Calculated properties

crystal; system; method; remark; result
Si3N4 on the polar faces of GaN; "N vacancy (charge -1; 5.5 Å into the amorphous Si3N4 from the interface at the Ga face (0001) of GaN; nearest its centre are Si at 1.3 Å, N at 2.5 Å and N at 2.5 Å) in a stack"; PBEsol on HSE06 geometries; "atoms' shifts narrowly missed their lab check; one small model of the interface; includes a wider rearrangement of the stack; atoms move off their sites; a bond of the stack has broken"; "initial-state N 1s BE shift due to the defect for the atom with the higher of 2 distinct values 2.8 Å from its center 0.07 eV; defect-induced initial-state Si 2p core-level shift for one atom 2.9 Å from the defect center 0.20 eV; defect-induced initial-state N 1s binding-energy shift for one atom 3.1 Å from the defect center (lower-valued of 2 site types at that distance) -1.03 eV; initial-state N 1s BE shift due to the defect for the atom with the higher of 2 distinct values 3.1 Å from its center -0.36 eV; defect-induced initial-state N 1s core-level shift for one atom 3.2 Å from the defect center -0.24 eV; defect-induced initial-state N 1s core-level shift for one atom 3.3 Å from the defect center -0.03 eV"
GaN/SiO2 heterostructure formed on the polar surfaces of GaN; "N vacancy (charge +3; 5.9 Å into the GaN from the interface at the N face (000-1) of GaN; nearest its centre are Ga at 2.3 Å, Ga at 2.4 Å and Ga at 2.4 Å) in a stack"; PBEsol on HSE06 geometries; "atoms' shifts narrowly missed their lab check; one small model of the interface"; "initial-state N 1s binding-energy shift caused by the defect (mean over 3 atoms 3.2 Å from the defect's centre, the highest in value of 3 sorts there) 1.23 eV; defect-induced initial-state N 1s core-level shift for one atom 3.3 Å from the defect center 0.62 eV; defect-induced initial-state Ga 2p core-level shift for one atom 3.3 Å from the defect center 1.07 eV"
Si3N4/Si(001) stack; "interstitial H (charge +1; 1.5 Å into the amorphous Si3N4 from the interface; nearest its centre are H at 0.0 Å, N at 1.0 Å and Si at 2.3 Å) in a stack"; PBEsol on HSE06 geometries; "atoms' shifts narrowly missed their lab check; one small model of the interface"; "initial-state N 1s BE shift due to the defect for the atom with the higher of 2 distinct values 2.8 Å from its center 0.51 eV; defect-induced initial-state N 1s binding-energy shift for one atom 2.9 Å from the defect center (lower-valued of 2 site types at that distance) 0.50 eV; initial-state N 1s BE shift due to the defect for the atom with the higher of 2 distinct values 2.9 Å from its center 0.77 eV; defect-induced initial-state N 1s core-level shift for one atom 3.1 Å from the defect center 0.36 eV; defect-induced initial-state Si 2p core-level shift for one atom 3.1 Å from the defect center 0.36 eV; defect-induced initial-state Si 2p binding-energy shift averaged over 2 atoms 3.3 Å from the defect center 0.41 eV"
coherently strained Al0.25Ga0.75N on GaN(0001); "interstitial H (charge +1; 5.4 Å into the Al0.25Ga0.75N from the interface at the Ga face (0001) of GaN; nearest its centre are H at 0.0 Å, N at 1.0 Å and Ga at 1.9 Å) in a stack"; PBEsol on HSE06 geometries; "atoms' shifts narrowly missed their lab check; one small model of the interface; the alloy is an ordered stand-in"; "defect-induced initial-state N 1s core-level shift for one atom 1.0 Å from the defect center 0.74 eV; defect-induced initial-state Ga 2p core-level shift for one atom 1.9 Å from the defect center 1.17 eV; defect-induced initial-state Ga 2p binding-energy shift averaged over 2 atoms 2.4 Å from the defect center 0.36 eV; defect-induced initial-state Al 2p core-level shift for one atom 2.4 Å from the defect center 0.33 eV; defect-induced initial-state N 1s binding-energy shift averaged over 2 atoms 2.6 Å from the defect center 0.59 eV; defect-induced initial-state N 1s core-level shift for one atom 2.7 Å from the defect center 0.58 eV"
monoclinic HfO2(010) between TiN(001) electrodes with 3.7 more O per nm²; "O vacancy (2.0 Å into the monoclinic HfO2(010) from the electrode's outer plane; nearest its centre are O at 0.1 Å, Hf at 1.9 Å and Ti at 2.0 Å) in a stack"; PBEsol on r²SCAN geometries; "atoms' shifts narrowly missed their lab check; one small model of the interface; includes a wider rearrangement of the stack; atoms move off their sites; the defect has rebonded away from its first site"; "initial-state N 1s BE shift due to the defect for the atom with the higher of 2 distinct values 3.0 Å from its center 0.14 eV; defect-induced initial-state O 1s core-level shift for one atom 3.2 Å from the defect center -0.08 eV; defect-induced initial-state Ti 2p core-level shift for one atom 3.4 Å from the defect center -0.16 eV; defect-induced initial-state O 1s core-level shift for one atom 3.4 Å from the defect center -0.09 eV; defect-induced initial-state Hf 4f core-level shift for one atom 3.5 Å from the defect center 0.23 eV"
amorphous Al2O3 between TiN(001) electrodes with 5.2 more O per nm²; "N vacancy (in the electrode's outer plane; nearest its centre are O at 0.1 Å, Ti at 2.1 Å and Ti at 2.2 Å) in a stack"; PBEsol on r²SCAN geometries; "atoms' shifts narrowly missed their lab check; one small model of the interface; the stack has a lower, rebuilt form; includes a wider rearrangement of the stack; atoms move off their sites"; "defect-induced initial-state N 1s core-level shift for one atom 2.8 Å from the defect center 0.22 eV; defect-induced initial-state O 1s core-level shift for one atom 2.9 Å from the defect center -0.01 eV; defect-induced initial-state N 1s binding-energy shift averaged over 3 atoms 2.9 Å from the defect center 0.15 eV; change in N 1s binding energy on introducing the defect (initial-state model, single-atom value, 3rd highest among 3 kinds of site 3.0 Å from the defect centre) 0.01 eV; initial-state N 1s binding-energy shift caused by the defect (mean over 2 atoms 3.0 Å from the defect's centre, the 2nd highest in value of 3 sorts there) 0.10 eV; defect-induced N 1s XPS binding energy shift in the initial-state approximation for the one atom of the highest-valued of 3 types located 3.0 Å from the center of the defect 0.16 eV"
SiO2 with an underlying Si3N4 layer; "Si dangling bond (backed by two N and one O) with added Cl (charge 0; 0.1 Å into the amorphous SiO2 from the interface; nearest its centre are Cl at 1.0 Å, Si at 1.0 Å and N at 2.2 Å) in a stack"; PBEsol on HSE06 geometries; "atoms' shifts narrowly missed their lab check; one small model of the interface"; "defect-induced initial-state N 1s core-level shift for one atom 3.7 Å from the defect center 0.09 eV; defect-induced initial-state Si 2p core-level shift for one atom 3.8 Å from the defect center 0.04 eV; defect-induced initial-state O 1s core-level shift for one atom 4.2 Å from the defect center 0.00 eV; defect-induced initial-state Si 2p core-level shift for one atom 4.2 Å from the defect center 0.00 eV; defect-induced initial-state N 1s core-level shift for one atom 4.4 Å from the defect center 0.04 eV"
TiN(111)/o-Hf0.5Zr0.5O2/TiN(111) capacitor with 5.6 excess O atoms/nm²; "interstitial O (2.6 Å into the electrode from the electrode's outer plane that the polarization points towards; nearest its centre are O at 0.0 Å, Ti at 1.9 Å and Ti at 1.9 Å) in a stack"; PBEsol on r²SCAN geometries; "atoms' shifts narrowly missed their lab check; one small model of the interface; the oxide has a head-to-head domain wall"; "defect-induced initial-state N 1s core-level shift for one atom 2.3 Å from the defect center -0.29 eV; defect-induced initial-state Ti 2p core-level shift for one atom 3.2 Å from the defect center 0.06 eV; defect-induced initial-state Ti 2p binding-energy shift averaged over 2 atoms 3.3 Å from the defect center -0.18 eV; defect-induced initial-state N 1s binding-energy shift averaged over 2 atoms 3.3 Å from the defect center 0.07 eV; defect-induced initial-state N 1s binding-energy shift averaged over 2 atoms 3.4 Å from the defect center 0.10 eV; defect-induced initial-state Ti 2p core-level shift for one atom 3.5 Å from the defect center 0.09 eV"